Calculated properties

1. chlorine-functionalized SiO2(101) in the α-cristobalite phase with 4.9 Cl per nm², reaction BuSH → SBu* + H* (by S-H scission, opening one of the surface's Si-O bonds; BuSH = butanethiol), A = 1.63 nm², P = 10 Pa: transition-state theory on rev-vdW-DF2//r2SCAN+rVV10 (remark: this method missed its lab check on sticking probabilities; a lower path may exist; with estimated vibrations) log10 k_fwd (k_fwd in s⁻¹, adsorbed reactant) at 250 °C -7.3
2. a-HfO2 with an OH site density of 6.7 sites/nm², reaction O-[C5H13O2Si]* + Hf(NMe2)4 → O-Hf(NMe2)3* + [C5H13O2Si]NMe2* (Hf(NMe2)4 = tetrakis(dimethylamido)hafnium) at a full inhibitor layer of trimethoxy(propyl)silane (bound by Si(nPr)(OMe)3 + H* → SiC5H13O2* + CH4O; 2.5 per nm²), A = 1.19 nm², P = 10 Pa: transition-state theory on optB88-vdW//r2SCAN+rVV10 (remark: not checked against measurements; from a constrained structure, not a true saddle; one patch of a glass that a learned potential made; with estimated vibrations) log10 k_fwd (k_fwd in s⁻¹, adsorbed reactant) at 250 °C -26.2
3. amorphous Si3N4 with 4.3 NH2 and 4.3 NH per nm², reaction N-H* + HfCl4 → N-HfCl3* + HCl at a full inhibitor layer of trichloro(propyl)silane (bound by Si(nPr)Cl3 + H* → SiC3H7Cl2* + HCl; 2.6 per nm²), less one molecule per cell,, 1.16 nm² cell, gas at 10 Pa: transition-state theory on optB88-vdW//r2SCAN+rVV10 (remark: not checked against measurements; an unconfirmed saddle; its edge-sharing tetrahedra may be unusually reactive; one patch of a glass that a learned potential made; the slab has a lower form; with estimated vibrations) log10 k_fwd (k_fwd in s⁻¹, adsorbed reactant) at 250 °C -2.3